iridium (Fm-3m, no. 225), unsupported (111) film with a thickness of 3.11 nm, made, 14-atomic-layer slab, ordered H adsorption on the top side at a coverage of 7.8 × 10¹⁴ atoms/cm² by PBEsol on rescaled r²SCAN geometries -> N(EF) per atom of the conductor 0.997 states/(eV atom)
bare RuAl (110) substrate, C atom (bonded to 3 H and N; one of 3 alike) of intact adsorbed AlH3(NMe3), surface coverage 1.00 nm⁻² by r²SCAN+rVV10 (remark: partly dissociated, with a bond stretched by over 18%) -> C–H bond length 1.09 Å, C–N bond length 1.48 Å, vertical offset Δz from the highest non-H atom of the pre-adsorption surface 4.5 Å
Al1 Re2 (I4/mmm, no. 139), randomly distributed Al vacancies, 6.2 defects per 100 lattice sites, i.e. 19% of the Al sublattice, static lattice, directionally averaged by r²SCAN + Kubo-Greenwood on PBEsol geometries (remark: not checked against measurements; a cell changed shape, which a film might not allow) -> ρ_res 54.6 uOhm cm, concentration-normalised residual resistivity of the defects 8.8 μΩ cm per % of sites
a-InGaZnO4, In atom (bonded to 6 O; 3.80 Å from the defect) at an O vacancy holding two H (charge 0; as two H on metals; the missing O was bonded to 2 Ga and 1 Zn; nearest metals Ga at 1.7 Å, Ga at 1.9 Å, Zn at 2.0 Å, Zn at 3.8 Å and In at 3.9 Å) by LAK on r²SCAN geometries (remark: such values missed their lab check, which had only other elements; a learned potential made the glass; the sign means little, as η is near 1) -> ¹¹⁵In NMR quadrupolar coupling parameter C_Q -241 MHz
amorphous Al2O3 with 7.2 OH per nm², (2,4-dimethylpentadienyl)(ethylcyclopentadienyl)ruthenium adsorbed, 1.11 nm² cell by optB88-vdW//r²SCAN+rVV10 (remark: not checked against measurements; one patch of a glass that a learned potential made; the slab has a lower form) -> molecular adsorption energy (negative if bound) -1.43 eV
bare TiN(100), reaction [C4H9S]* + W(CO)6 → [C4H9S]W(CO)5* + CO at a full inhibitor layer of butanethiol (bound by BuSH → C4H9S* + ½ H2; 5.6 per nm²), less one molecule per cell,, 1.78 nm² cell, gas at 10 Pa by transition-state theory on r²SCAN+rVV10 (remark: not checked against measurements; a higher saddle may lie on the way; an unconfirmed saddle; other bonds change too; the reference layer relaxed to a lower form; with estimated vibrations) -> log10 of the back-reaction rate constant in s⁻¹ at 250 °C 4.6
5-layer stack of BN in Ab Bc Cb Ba Ab stacking, stacking written from the bottom layer up, anion sites capitalized by r²SCAN+rVV10 (remark: not checked against measurements) -> atom-averaged electrostatic potential of layer 5 minus that of layer 4 (counting from the bottom) -22.4 mV, areal density of electrons transferred upward from layer 4 to layer 5 0.17 ×10¹² cm⁻²
silicon (Fd-3m, no. 227), periodically ordered alloy containing 1 Te_Si per 16 Si lattice sites, F-43m Si15Te cell, zero net charge, (111)[11-2] shear deformation with all other strains free to relax by RPBE (remark: not checked against measurements; another distortion may set in much earlier; the functionals may not fail in the same way; earlier instabilities weren't tested) -> ideal shear strength τ_max (first peak of true stress vs. strain) 6.10 GPa, γ_eng at τ_peak 38.5 %, change in ideal shear strength relative to the pure host -21.8 %
amorphous In-Ga-Zn oxide (In:Ga:Zn = 5:1:6), O atom (bonded to 2 In and 2 Zn; 2.85 Å from the defect) at interstitial H (charge -1; as H on metal; nearest metals In at 2.1 Å, In at 2.2 Å, In at 2.2 Å, In at 2.9 Å and Zn at 2.9 Å) by LAK on r²SCAN geometries (remark: such values missed their lab check; a learned potential made the glass; usually not the lowest form at this charge) -> oxygen-17 quadrupolar coupling C_Q 1.45 MHz
V_O near the Si4O5N2/Si(001) interface, 0.3 Å into the amorphous Si4O5N2 from interface 1, total charge 0, reaction: Si-Si + HCl → Si-Cl + H-Si by RPBE (remark: one path at one site in one model; not checked against measurements) -> barrier for the forward reaction 1.93 eV, reverse activation energy 1.45 eV, energy of reaction (final minus initial state) 0.48 eV
amorphous indium gallium zinc oxide with an atomic ratio of In:Ga:Zn = 3:1:1, quenched, defect-free, sample ID 4 by HSE06 ΔSCF on r²SCAN geometries (remark: such values missed their lab check; a learned potential made the glass) -> change in the site-averaged binding-energy spacing ΔEB(O 1s − In 3d) on going from crystalline In2O3 to the sample 0.00 eV, change in the average O 1s − Ga 2p binding energy difference relative to crystalline β-Ga2O3 -0.46 eV, change in the site-averaged binding-energy spacing ΔEB(O 1s − Zn 2p) on going from crystalline ZnO to the sample -0.37 eV
3C-SiC (F-43m), vacancy of Si next to interstitial H, 3C polytype, charge -1, spin 1, about C3v symmetry by PBEsol on HSE06 geometries (remark: such values missed their lab check; not corrected for spin contamination) -> DSS 1724 MHz, magnitude of the spin-spin contribution to the fine-structure parameter E 0.00 MHz
polar orthorhombic (Pca21) Hf0.5Zr0.5O2 with Fe on 18.8% of the cation sites and compensating vacancies on 4.69% of the O sites, stress-free, one quasi-random Hf13Zr13Fe6O61 cell, single domain, axis 1 the long one and 3 along the polarization as counted from fluorite by r²SCAN+rVV10 (remark: not checked against measurements; an electronic state is unsure) -> 33 component of the piezoelectric strain tensor d -3.2 pm/V, 31 component of the piezoelectric strain tensor d -1.9 pm/V, 32 component of the piezoelectric strain tensor d -1.8 pm/V, 15 component of the piezoelectric strain tensor d -2.5 pm/V, 24 component of the piezoelectric strain tensor d 9.1 pm/V, d33,f piezo coefficient of a clamped thin film (c-axis direction) -4.37 pm/V
the gas-phase dissociative electron attachment e⁻ + BH(OH2) → B(OH2)⁻ (as loosely held pieces) + H by PBE0-D3(BJ)//ωB97X-D3(BJ) (remark: not checked against measurements; a structure keeps a stray imaginary mode; the neutral has a lower form) -> thermodynamic energy threshold E_thr at 0 K -2.01 eV
gaseous CFCl2, name: dichlorofluoromethyl radical by PBE0-D3(BJ)//ωB97X-D3(BJ) (remark: this method's mean absolute error is over its lab check's limit) -> EA_adiab 1.84 eV
Sn single atom on pristine 1H-phase MoTe2 monolayer, free-standing by r²SCAN+rVV10 (remark: this method missed its lab check; a lower state that displaces an atom of the sheet isn't counted) -> binding strength at the deepest site, measured from the isolated atom (positive if bound) 1.20 eV, energy relative to bulk Sn at its deepest site 2.19 eV